Simulation summary

According to r2SCAN+rVV10, a Br atom (bonded to Br, and to Ir of the surface) of intact adsorbed Br2 on Ir(111), with a quarter layer of O in fcc hollows (2×2) (coverage 0.98 per nm²) (remark: at best metastable, as a reacted form is lower) has a bond length Br-Br of 2.49 Å, a bond length Br-Ir (to the surface) of 2.45 Å and a height above the adsorbate-free surface's top heavy atom of 1.1 Å.
According to transition-state theory on rev-vdW-DF2//r2SCAN+rVV10, the reaction [C4H9S]* + MoO2Cl2 → Cl* + [C4H9S]MoO2Cl at a full inhibitor layer of butanethiol (bound by BuSH + OH* → C4H9S* + H2O; 5.2 per nm²) on amorphous InGaZnO4 with 6.9 OH per nm² (1.16 nm² cell, gas at 10 Pa) (remark: not checked against measurements; from a constrained structure, not a true saddle; one patch of a glass that a learned potential made; the slab has a lower form; the top may be a constrained point on the way into the layer; with estimated vibrations) has a Arrhenius activation energy of the reaction from the adsorbed state (400 °C) of 0.50 eV, a log10 of the rate constant of the reaction from the adsorbed state in s⁻¹ (400 °C) of 8.4, a log10 of the reverse rate constant in s⁻¹ (400 °C) of 8.4 and a log10 of the reaction probability per collision (400 °C) of -6.4.
According to r2SCAN+rVV10, Be-doped anatase TiO2 (1 Be substituting for Ti and 1 interstitial Be per 16 formula units) (fully optimized lattice, most stable atomic arrangement found) (remark: this method missed its lab check; the rutile cell is partly reconstructed; the rutile cell can't hold a distortion that may lower it; these methods wrongly put other TiO2 phases below rutile) has an energy relative to the rutile phase of 84.4 meV per formula unit.
According to HSE06 (relaxed in HSE06), O interstitial in amorphous In-Ga-Zn-O (In:Ga:Zn = 1:2:1) (at a site where it rests at charge 0 as a peroxide ion, with O bonded to Zn at 2.08 Å, Ga at 2.17 Å, In at 2.22 Å, and O bonded to Ga at 2.12 Å, In at 2.18 Å) (remark: a learned potential made the glass; not checked against measurements, and a related check on crystals missed; one site in one model; a lower form of another sort isn't counted) has a transition level below conduction band (0/-1) of 0.72 eV, a transition level below conduction band (-1/-2) of 1.88 eV, a transition level above valence band (0/-1) of 1.89 eV and a transition level above valence band (-1/-2) of 0.73 eV.
At the transition-state theory on r2SCAN+rVV10 level, the reaction RuO4 → RuO4* (with its Ru=O added across a bond of the surface's Si, which opens) on dried amorphous SiO2, with strained, exposed Si and 1.4 free OH per nm² (1.45 nm² cell, gas at 10 Pa) (remark: this method missed its lab check on sticking probabilities; no saddle was found; one patch of a glass that a learned potential made; the product can fall back, so it assumes a further step that takes 1 s; the slab has a lower form) shows a log10 of the net rate per site in s⁻¹, ignoring competing reactions (150 °C) of -1.8, a log10 of the net rate per site in s⁻¹, ignoring competing reactions (250 °C) of -4.0, a log10 of the net rate per site in s⁻¹, ignoring competing reactions (350 °C) of -5.4 and a log10 of the net rate per site in s⁻¹, ignoring competing reactions (450 °C) of -6.4.
According to one-shot HSE06 on r2SCAN+rVV10 orbitals and geometries, a free-standing (110) film of 3 cation layers cut from cubic (Fm-3m) HfO2 (bare, held to its symmetry) (remark: not checked against measurements) has an energy of the crystal that it was cut from relative to the bulk monoclinic (P21/c) phase of 238.1 meV per cation.
At the rev-vdW-DF2 level, the reaction Co(Me-amd)2* → Co(Me-amd)* + Me-amd* on Co/Si-terminated CoSi(100) (Me-amd: N,N'-dimethylacetamidinate) (remark: this method missed its lab check; the barrier may be far too high, as the path may not begin at the reactant's lowest pose; DFT didn't follow the whole path) shows an activation barrier from the adsorbed reactant of 1.56 eV and an energy of the transition state relative to the gas-phase reactant of -3.29 eV.
According to HSE06 on r2SCAN+rVV10 geometries, a parallel bilayer of WS2 in AbA BcB stacking (sites lettered from the bottom, anions in capitals, in an applied vertical field D/ε0, positive upward, atoms held fixed) (remark: not checked against measurements) has a calculated band gap at -2 V/nm of 1.823 eV, a calculated band gap at 0 V/nm of 1.912 eV and a calculated band gap at 2 V/nm of 1.763 eV.